When the reaction BuSH → SBu* + H* (by S-H scission; BuSH = butanethiol) on Co(0001), with a full layer of H in fcc hollows (0.84 nm² cell) is calculated with r2SCAN+rVV10, the Bader charge of the reacting Co atom at the transition state is 0.31 e, the Bader charge of the reacting S atom at the transition state is -0.24 e and the Bader charge of the reacting H atom at the transition state is 0.00 e.